Calculated properties

| Compound | Space group | System | Functional | Result |
|---|---|---|---|---|
| InSe | C2/m | -1% biaxial strain in the (100) plane | HSE06+D3 | volume per atom 27.7 Å³ per atom |
| CsNaZnS2 | C2/c | -1.5% uniaxial strain along [100] | GGA-PBEsol | volume per atom 25.7 Å³ per atom |
| RuCuAl4 | C2/m | - | BEEF-vdW | near-Fermi-level density of states (DOS, window half-width ≈ 0.2 eV) 0.229 states/eV per atom |
| Zr2MnCu | I4/mmm | - | r²SCAN | density ρ 7.527 g/cm3; ⟨dNN⟩ 2.783 Å |